Calculated properties

Q: What does r2SCAN meta-GGA give for the Ge4Si3C (11-20) surface (R3m) (9.4 Å thick film)?
A: The work function is 4.8 eV.

Q: What does DFT-LDA give for the intermetallic Ti3CuAl2 (001) surface (P2/m) (13.6 Å thick film) (remark: doubtful)?
A: The work function is 4.6 eV.